Relaxed structures from a DFT study of interstitial O at the threading edge (a-type) dislocation in GaN (P63mc)

They can include metastable forms and reference structures, such as a clean host or a free molecule. Learned potentials proposed many of the starting structures, and made any amorphous part.

The defect in the dipole's cell (Ga340N340O), relaxed in r2SCAN:
681
Lattice="27.1075 0 -0.0001 1.6682 27.6389 -0.0003 0 0 10.3674" pbc="T T T"
Ga 16.161 0.237 0.006
Ga 12.75 0.444 0.01
Ga 5.973 0.714 0.001
Ga 9.341 0.653 0.006
Ga 14.528 3.019 0.002
Ga 11.125 3.231 0.003
Ga 7.666 3.454 0.001
Ga 14.913 8.502 0.003
Ga 11.888 8.704 0.003
Ga 16.539 11.236 0.004
Ga 13.542 11.447 0.003
Ga 18.078 13.952 0.003
Ga 15.098 14.19 0.005
Ga 12.132 14.449 0.007
Ga 9.111 14.62 0.001
Ga 16.651 16.911 0.011
Ga 13.684 17.181 0.019
Ga 10.654 17.349 0.01
Ga 7.577 17.416 0.001
Ga 15.34 19.915 0.033
Ga 12.279 20.075 0.018
Ga 9.16 20.164 0.008
Ga 14.154 22.73 0.027
Ga 7.619 22.914 0.002
Ga 10.872 22.869 0.012
Ga 19.503 25.064 0.012
Ga 16.043 25.291 0.025
Ga 12.639 25.51 0.014
Ga 9.299 25.621 0.005
Ga 18.268 19.545 0.091
N 19.111 21.294 0.209
Ga 17.497 22.494 0.164
N 20.907 19.493 1.835
N 26.087 5.759 1.95
N 18.013 8.401 1.947
N 21.149 8.385 1.942
N 14.91 8.514 1.95
N 24.284 8.463 1.938
N 27.383 8.627 1.936
N 11.884 8.725 1.945
N 3.288 8.848 1.926
N 9.053 9.126 1.9
N 6.104 9.223 1.883
N 16.547 11.249 1.943
N 19.599 11.158 1.935
N 22.666 11.197 1.929
N 25.698 11.366 1.929
N 13.553 11.466 1.946
N 1.588 11.583 1.928
N 10.626 11.769 1.931
N 4.528 11.857 1.916
N 7.592 11.933 1.919
N 21.121 13.919 1.915
N 18.086 13.959 1.933
N 24.116 14.105 1.919
N 15.11 14.199 1.948
N 27.103 14.33 1.924
N 12.151 14.472 1.946
N 2.982 14.551 1.926
N 9.121 14.637 1.937
N 6.039 14.661 1.93
N 19.594 16.607 1.892
N 22.546 16.82 1.896
N 25.514 17.077 1.914
N 1.417 17.271 1.926
N 4.482 17.393 1.934
N 7.577 17.425 1.942
N 23.833 19.813 1.892
N 26.873 19.979 1.92
N 2.872 20.105 1.934
N 6.013 20.172 1.945
N 21.623 22.404 1.902
N 24.93 22.597 1.926
N 28.21 22.749 1.938
N 4.365 22.862 1.948
N 26.381 25.326 1.946
N 16.166 0.209 1.975
N 19.519 0.151 1.964
N 22.906 0.253 1.955
N 12.747 0.422 1.976
N 26.301 0.406 1.953
N 2.585 0.568 1.959
N 9.34 0.633 1.976
N 5.972 0.693 1.97
N 17.864 2.895 1.962
N 21.178 2.893 1.956
N 14.531 2.994 1.969
N 24.525 2.99 1.953
N 0.793 3.136 1.955
N 11.125 3.204 1.973
N 4.207 3.316 1.964
N 7.667 3.445 1.982
N 19.537 5.616 1.954
N 22.798 5.649 1.95
N 16.278 5.666 1.96
N 12.98 5.804 1.967
N 2.308 5.929 1.955
N 9.581 6.078 1.978
N 5.727 6.202 1.967
N 16.644 16.899 1.953
N 13.694 17.199 1.962
N 10.66 17.363 1.95
O 18.19 19.359 1.97
N 15.342 19.908 1.975
N 12.27 20.081 1.963
N 9.156 20.165 1.954
N 14.102 22.717 1.982
N 7.613 22.903 1.957
N 10.854 22.859 1.967
N 19.508 25.021 1.984
N 22.972 25.154 1.952
N 16.021 25.289 1.988
N 2.637 25.479 1.951
N 12.63 25.491 1.978
N 5.976 25.594 1.959
N 9.294 25.603 1.968
N 17.351 22.495 2.057
Ga 20.125 21.209 2.36
Ga 22.472 18.646 2.525
Ga 19.517 2.006 2.588
Ga 16.183 2.064 2.594
Ga 22.872 2.092 2.585
Ga 26.246 2.238 2.586
Ga 12.789 2.264 2.599
Ga 2.535 2.406 2.59
Ga 9.362 2.49 2.602
Ga 5.955 2.553 2.597
Ga 17.896 4.738 2.591
Ga 21.173 4.736 2.586
Ga 14.6 4.836 2.595
Ga 24.469 4.826 2.584
Ga 0.687 4.968 2.584
Ga 11.229 5.04 2.601
Ga 4.086 5.154 2.59
Ga 7.704 5.304 2.638
Ga 16.423 7.504 2.595
Ga 19.575 7.455 2.59
Ga 22.739 7.487 2.586
Ga 13.314 7.632 2.599
Ga 25.891 7.593 2.584
Ga 1.88 7.746 2.585
Ga 10.287 7.849 2.601
Ga 4.871 7.95 2.586
Ga 18.048 10.233 2.593
Ga 21.143 10.217 2.586
Ga 24.231 10.297 2.582
Ga 14.985 10.35 2.598
Ga 27.27 10.466 2.581
Ga 11.986 10.567 2.595
Ga 3.155 10.681 2.58
Ga 9.068 10.928 2.592
Ga 6.074 11 2.584
Ga 19.595 12.976 2.586
Ga 22.666 13.019 2.576
Ga 16.536 13.071 2.598
Ga 25.677 13.204 2.574
Ga 13.55 13.304 2.599
Ga 1.558 13.423 2.577
Ga 10.592 13.586 2.596
Ga 4.536 13.662 2.584
Ga 7.574 13.73 2.591
Ga 21.127 15.717 2.566
Ga 18.051 15.759 2.595
Ga 24.106 15.936 2.563
Ga 15.084 16.025 2.609
Ga 27.08 16.171 2.57
Ga 12.129 16.302 2.604
Ga 2.981 16.374 2.581
Ga 6.036 16.478 2.589
Ga 9.103 16.455 2.597
Ga 19.612 18.345 2.595
Ga 25.413 18.916 2.559
Ga 13.743 19.043 2.613
Ga 1.354 19.102 2.574
Ga 4.458 19.221 2.584
Ga 10.689 19.192 2.603
Ga 7.582 19.252 2.593
Ga 23.362 21.606 2.553
Ga 15.708 21.74 2.606
Ga 26.621 21.798 2.564
Ga 2.763 21.933 2.576
Ga 12.443 21.912 2.601
Ga 5.998 22.003 2.587
Ga 9.22 21.997 2.595
Ga 21.29 24.225 2.568
Ga 17.679 24.26 2.611
Ga 24.731 24.419 2.567
Ga 14.278 24.548 2.6
Ga 28.102 24.576 2.575
Ga 4.331 24.695 2.584
Ga 7.634 24.74 2.592
Ga 10.935 24.695 2.599
Ga 19.499 26.907 2.59
Ga 22.905 26.995 2.583
Ga 16.08 27.122 2.595
Ga 26.308 27.155 2.581
Ga 2.592 27.311 2.585
Ga 12.673 27.335 2.6
Ga 5.968 27.437 2.59
Ga 9.311 27.45 2.596
Ga 7.548 8.428 2.718
Ga 16.625 18.693 2.66
N 22.503 18.598 4.448
N 20.069 21.122 4.389
N 22.871 2.117 4.546
N 26.243 2.268 4.545
N 17.898 4.755 4.549
N 21.174 4.752 4.544
N 24.465 4.844 4.541
N 0.678 4.989 4.542
N 16.429 7.504 4.54
N 19.576 7.458 4.537
N 22.736 7.49 4.532
N 13.328 7.625 4.539
N 25.88 7.59 4.528
N 1.855 7.733 4.523
N 10.314 7.827 4.531
N 4.83 7.923 4.513
N 7.537 8.139 4.517
N 18.042 10.227 4.534
N 21.143 10.211 4.527
N 14.977 10.337 4.538
N 24.235 10.285 4.523
N 27.274 10.447 4.522
N 11.977 10.551 4.537
N 3.16 10.662 4.519
N 9.05 10.881 4.513
N 6.085 10.963 4.5
N 19.589 12.969 4.523
N 22.674 13.004 4.513
N 16.52 13.061 4.535
N 25.691 13.181 4.514
N 13.542 13.296 4.542
N 1.573 13.401 4.519
N 4.55 13.64 4.516
N 10.577 13.561 4.53
N 7.572 13.709 4.519
N 21.128 15.705 4.493
N 18.036 15.753 4.524
N 24.121 15.907 4.499
N 27.093 16.149 4.514
N 12.125 16.283 4.544
N 2.992 16.357 4.521
N 9.1 16.439 4.535
N 6.041 16.464 4.527
N 19.567 18.349 4.481
N 25.419 18.894 4.501
N 1.358 19.09 4.521
N 4.461 19.214 4.531
N 7.585 19.246 4.54
N 10.695 19.18 4.55
N 23.315 21.598 4.52
N 26.604 21.802 4.527
N 2.758 21.94 4.536
N 5.998 22.009 4.544
N 21.265 24.232 4.543
N 24.718 24.439 4.533
N 28.097 24.599 4.538
N 4.33 24.715 4.546
N 26.306 27.184 4.543
N 2.591 27.341 4.547
N 19.518 2.03 4.553
N 16.179 2.093 4.56
N 12.784 2.3 4.565
N 2.534 2.437 4.553
N 9.357 2.516 4.572
N 5.956 2.575 4.567
N 14.602 4.857 4.555
N 11.229 5.069 4.565
N 4.078 5.179 4.554
N 7.686 5.319 4.593
N 15.105 16.048 4.553
N 16.75 18.802 4.573
N 13.765 19.024 4.56
N 15.661 21.727 4.579
N 12.441 21.908 4.565
N 9.222 22 4.554
N 17.691 24.362 4.581
N 14.27 24.579 4.576
N 10.933 24.712 4.564
N 7.635 24.756 4.554
N 19.495 26.94 4.566
N 22.9 27.015 4.55
N 16.074 27.171 4.566
N 12.666 27.367 4.568
N 5.969 27.462 4.555
N 9.309 27.473 4.563
Ga 22.56 16.795 5.144
Ga 20.965 19.49 5.082
Ga 23.827 19.787 5.14
Ga 21.466 22.358 5.106
Ga 16.16 0.243 5.19
Ga 19.517 0.178 5.178
Ga 22.902 0.278 5.175
Ga 26.299 0.438 5.176
Ga 12.739 0.46 5.195
Ga 2.585 0.599 5.179
Ga 5.971 0.715 5.184
Ga 9.337 0.657 5.19
Ga 17.865 2.916 5.182
Ga 21.179 2.914 5.176
Ga 14.528 3.022 5.186
Ga 24.523 3.014 5.174
Ga 0.791 3.166 5.175
Ga 11.122 3.236 5.187
Ga 4.206 3.35 5.177
Ga 7.665 3.456 5.184
Ga 19.54 5.626 5.178
Ga 16.282 5.676 5.181
Ga 22.798 5.66 5.173
Ga 12.985 5.816 5.179
Ga 26.082 5.77 5.17
Ga 2.301 5.939 5.165
Ga 9.578 6.097 5.175
Ga 5.737 6.239 5.163
Ga 18.015 8.397 5.183
Ga 21.15 8.382 5.177
Ga 14.913 8.503 5.187
Ga 24.284 8.456 5.173
Ga 27.377 8.611 5.172
Ga 11.889 8.706 5.187
Ga 3.275 8.825 5.172
Ga 9.013 9.069 5.168
Ga 6.121 9.169 5.155
Ga 19.597 11.149 5.18
Ga 16.538 11.237 5.188
Ga 22.672 11.185 5.173
Ga 25.707 11.346 5.169
Ga 13.544 11.451 5.188
Ga 1.595 11.561 5.17
Ga 10.602 11.74 5.182
Ga 4.542 11.829 5.171
Ga 7.587 11.908 5.176
Ga 18.076 13.948 5.188
Ga 21.127 13.908 5.171
Ga 24.132 14.082 5.162
Ga 15.105 14.2 5.195
Ga 27.117 14.307 5.165
Ga 2.996 14.53 5.172
Ga 12.132 14.45 5.191
Ga 6.043 14.646 5.178
Ga 9.111 14.62 5.185
Ga 19.6 16.601 5.175
Ga 16.677 16.934 5.215
Ga 25.524 17.053 5.156
Ga 13.686 17.184 5.204
Ga 1.426 17.254 5.169
Ga 10.655 17.348 5.195
Ga 4.487 17.382 5.177
Ga 7.577 17.416 5.185
Ga 18.364 19.624 5.22
Ga 15.341 19.915 5.239
Ga 26.867 19.969 5.16
Ga 2.87 20.103 5.173
Ga 12.279 20.073 5.207
Ga 6.014 20.172 5.182
Ga 9.159 20.163 5.192
Ga 24.894 22.605 5.15
Ga 14.086 22.746 5.222
Ga 28.197 22.764 5.166
Ga 4.362 22.875 5.177
Ga 7.614 22.914 5.186
Ga 10.856 22.87 5.198
Ga 19.494 25.067 5.196
Ga 22.953 25.163 5.168
Ga 15.999 25.351 5.218
Ga 26.372 25.351 5.169
Ga 2.635 25.505 5.175
Ga 12.626 25.52 5.198
Ga 5.977 25.615 5.181
Ga 9.294 25.623 5.189
Ga 17.173 22.675 5.32
N 21.008 19.47 7.016
N 19.518 0.151 7.147
N 22.901 0.246 7.138
N 26.299 0.404 7.137
N 2.584 0.567 7.143
N 17.865 2.896 7.146
N 21.177 2.893 7.14
N 24.523 2.987 7.137
N 0.792 3.135 7.139
N 4.206 3.316 7.148
N 19.537 5.617 7.137
N 22.798 5.649 7.134
N 16.278 5.668 7.144
N 26.087 5.758 7.134
N 2.308 5.928 7.138
N 18.014 8.404 7.131
N 21.148 8.386 7.126
N 14.912 8.519 7.134
N 24.284 8.462 7.122
N 27.383 8.625 7.12
N 11.886 8.73 7.129
N 3.288 8.847 7.109
N 9.054 9.128 7.084
N 6.105 9.223 7.066
N 19.599 11.163 7.12
N 22.666 11.198 7.113
N 16.549 11.258 7.128
N 25.7 11.363 7.112
N 13.56 11.479 7.13
N 1.589 11.582 7.112
N 10.628 11.772 7.115
N 4.529 11.856 7.1
N 7.594 11.933 7.103
N 21.122 13.925 7.101
N 18.09 13.976 7.118
N 24.122 14.096 7.1
N 15.128 14.235 7.135
N 27.105 14.328 7.108
N 12.156 14.477 7.129
N 2.984 14.55 7.11
N 9.125 14.637 7.121
N 6.041 14.661 7.114
N 19.606 16.622 7.085
N 22.566 16.801 7.075
N 16.698 16.996 7.147
N 25.522 17.073 7.098
N 13.704 17.209 7.142
N 1.422 17.271 7.109
N 4.485 17.393 7.118
N 7.581 17.425 7.126
N 10.668 17.363 7.135
N 18.385 19.771 7.133
N 23.865 19.804 7.076
N 26.886 19.98 7.101
N 2.877 20.106 7.117
N 12.285 20.08 7.149
N 6.017 20.172 7.128
N 9.162 20.165 7.138
N 21.505 22.351 7.088
N 17.353 22.54 7.149
N 24.913 22.593 7.107
N 28.206 22.749 7.121
N 4.365 22.861 7.132
N 7.615 22.903 7.142
N 22.957 25.131 7.134
N 26.376 25.321 7.129
N 2.636 25.478 7.134
N 5.976 25.593 7.143
N 16.165 0.212 7.158
N 12.746 0.425 7.161
N 9.34 0.634 7.16
N 5.972 0.693 7.154
N 14.53 2.996 7.152
N 11.125 3.205 7.157
N 7.667 3.445 7.166
N 12.98 5.807 7.151
N 9.582 6.08 7.162
N 5.726 6.201 7.151
N 15.353 19.931 7.167
N 14.111 22.723 7.173
N 10.859 22.857 7.153
N 19.504 25.031 7.166
N 16.02 25.298 7.177
N 12.629 25.494 7.161
N 9.295 25.603 7.152
Ga 24.12 15.923 7.745
Ga 19.597 18.392 7.716
Ga 22.523 18.614 7.713
Ga 25.435 18.913 7.744
Ga 20.108 21.059 7.683
Ga 23.343 21.588 7.704
Ga 26.616 21.796 7.742
Ga 21.269 24.2 7.746
Ga 19.518 2.006 7.772
Ga 16.182 2.066 7.779
Ga 22.87 2.088 7.768
Ga 26.245 2.236 7.769
Ga 12.789 2.265 7.785
Ga 2.535 2.406 7.774
Ga 9.362 2.49 7.787
Ga 5.955 2.553 7.781
Ga 17.896 4.739 7.774
Ga 21.173 4.736 7.77
Ga 14.599 4.838 7.779
Ga 24.468 4.824 7.768
Ga 0.687 4.967 7.768
Ga 11.229 5.042 7.786
Ga 4.086 5.154 7.774
Ga 7.704 5.305 7.822
Ga 16.424 7.506 7.779
Ga 19.574 7.456 7.773
Ga 22.739 7.488 7.769
Ga 13.315 7.635 7.782
Ga 25.891 7.592 7.768
Ga 1.881 7.745 7.769
Ga 10.289 7.852 7.784
Ga 4.872 7.95 7.77
Ga 18.048 10.237 7.777
Ga 21.142 10.219 7.769
Ga 24.231 10.297 7.766
Ga 14.987 10.356 7.781
Ga 27.271 10.464 7.765
Ga 11.991 10.575 7.778
Ga 3.156 10.68 7.764
Ga 9.07 10.93 7.776
Ga 6.075 11 7.767
Ga 19.595 12.983 7.769
Ga 22.667 13.02 7.76
Ga 16.541 13.084 7.781
Ga 25.681 13.199 7.758
Ga 13.564 13.324 7.78
Ga 1.56 13.421 7.761
Ga 10.597 13.589 7.78
Ga 4.538 13.662 7.768
Ga 7.577 13.731 7.774
Ga 21.135 15.726 7.754
Ga 18.059 15.782 7.781
Ga 15.126 16.082 7.786
Ga 27.087 16.169 7.754
Ga 12.142 16.306 7.788
Ga 2.985 16.374 7.764
Ga 6.039 16.478 7.772
Ga 9.109 16.456 7.78
Ga 16.799 18.865 7.798
Ga 13.773 19.044 7.802
Ga 1.363 19.103 7.757
Ga 4.462 19.221 7.767
Ga 10.7 19.193 7.786
Ga 7.587 19.253 7.777
Ga 15.729 21.747 7.818
Ga 2.763 21.933 7.759
Ga 12.451 21.91 7.795
Ga 5.999 22.003 7.77
Ga 9.224 21.997 7.781
Ga 17.702 24.281 7.811
Ga 24.725 24.413 7.75
Ga 14.277 24.555 7.794
Ga 28.101 24.575 7.759
Ga 4.331 24.695 7.767
Ga 7.635 24.74 7.776
Ga 10.936 24.694 7.784
Ga 19.501 26.914 7.777
Ga 22.9 26.984 7.761
Ga 16.08 27.128 7.792
Ga 26.306 27.152 7.763
Ga 2.591 27.31 7.768
Ga 12.672 27.337 7.786
Ga 5.968 27.437 7.773
Ga 9.311 27.45 7.78
Ga 7.55 8.429 7.901
N 19.557 18.393 9.644
N 22.523 18.59 9.642
N 19.519 2.033 9.737
N 16.179 2.09 9.745
N 22.874 2.123 9.729
N 12.788 2.291 9.75
N 26.245 2.27 9.729
N 2.535 2.437 9.737
N 17.898 4.754 9.733
N 21.174 4.754 9.727
N 24.466 4.847 9.724
N 14.602 4.856 9.739
N 0.679 4.99 9.726
N 11.231 5.065 9.749
N 4.079 5.179 9.738
N 16.429 7.503 9.724
N 19.576 7.458 9.721
N 22.736 7.491 9.716
N 13.328 7.624 9.723
N 25.88 7.591 9.711
N 1.855 7.733 9.707
N 10.314 7.825 9.714
N 4.83 7.923 9.697
N 7.537 8.138 9.7
N 18.043 10.227 9.718
N 21.142 10.211 9.711
N 14.977 10.337 9.721
N 24.234 10.287 9.707
N 27.275 10.447 9.706
N 11.976 10.549 9.719
N 3.161 10.662 9.702
N 9.05 10.88 9.697
N 6.085 10.963 9.683
N 19.589 12.97 9.706
N 22.672 13.007 9.697
N 16.522 13.061 9.718
N 25.692 13.179 9.699
N 13.537 13.289 9.722
N 1.573 13.4 9.703
N 4.55 13.64 9.7
N 10.576 13.56 9.714
N 7.572 13.709 9.703
N 21.125 15.715 9.68
N 18.04 15.757 9.707
N 24.126 15.903 9.683
N 15.088 16.03 9.725
N 27.096 16.148 9.697
N 12.122 16.282 9.728
N 2.994 16.356 9.705
N 9.1 16.439 9.718
N 6.041 16.464 9.711
N 16.713 18.755 9.739
N 25.429 18.894 9.688
N 13.757 19.02 9.746
N 1.363 19.09 9.705
N 4.463 19.214 9.715
N 7.585 19.246 9.723
N 10.694 19.181 9.733
N 20.29 21.216 9.655
N 23.375 21.603 9.678
N 26.622 21.802 9.706
N 2.764 21.94 9.718
N 6.002 22.01 9.728
N 9.23 22.001 9.738
N 21.301 24.265 9.722
N 24.729 24.446 9.718
N 28.102 24.6 9.722
N 4.333 24.715 9.73
N 10.939 24.711 9.748
N 7.638 24.756 9.738
N 22.909 27.034 9.728
N 26.309 27.189 9.726
N 2.593 27.343 9.73
N 5.97 27.462 9.739
N 9.311 27.471 9.746
N 9.359 2.513 9.756
N 5.957 2.575 9.751
N 7.687 5.317 9.777
N 15.743 21.726 9.782
N 12.465 21.91 9.754
N 17.727 24.313 9.778
N 14.285 24.571 9.761
N 19.502 26.942 9.751
N 16.084 27.145 9.758
N 12.671 27.36 9.753
Ga 2.301 5.94 10.348
Ga 5.737 6.239 10.347
Ga 6.122 9.169 10.339
Ga 24.133 14.079 10.348
Ga 27.118 14.306 10.349
Ga 19.597 16.632 10.343
Ga 22.568 16.786 10.335
Ga 25.527 17.052 10.34
Ga 20.982 19.449 10.288
Ga 23.842 19.79 10.324
Ga 26.875 19.97 10.346
Ga 21.672 22.442 10.314
Ga 24.933 22.613 10.333
Ga 28.208 22.766 10.35
Ga 19.52 0.181 10.363
Ga 22.909 0.288 10.358
Ga 26.302 0.441 10.359
Ga 2.587 0.6 10.363
Ga 17.864 2.915 10.365
Ga 21.18 2.916 10.36
Ga 24.526 3.018 10.358
Ga 0.792 3.167 10.359
Ga 4.207 3.351 10.361
Ga 19.54 5.626 10.361
Ga 16.282 5.675 10.364
Ga 22.798 5.661 10.357
Ga 12.986 5.814 10.363
Ga 26.083 5.772 10.353
Ga 9.579 6.095 10.358
Ga 18.015 8.397 10.366
Ga 21.15 8.383 10.36
Ga 24.283 8.457 10.357
Ga 27.377 8.611 10.356
Ga 3.275 8.825 10.355
Ga 9.013 9.068 10.352
Ga 19.597 11.15 10.363
Ga 22.671 11.187 10.356
Ga 25.708 11.345 10.354
Ga 1.595 11.561 10.354
Ga 10.602 11.739 10.365
Ga 4.542 11.829 10.354
Ga 7.587 11.908 10.359
Ga 21.124 13.913 10.353
Ga 2.996 14.53 10.356
Ga 6.043 14.646 10.362
Ga 1.428 17.253 10.353
Ga 4.487 17.382 10.361
Ga 2.873 20.103 10.357
Ga 6.015 20.172 10.366
Ga 4.367 22.875 10.36
Ga 22.974 25.196 10.352
Ga 26.38 25.358 10.353
Ga 2.638 25.507 10.359
Ga 5.979 25.615 10.365
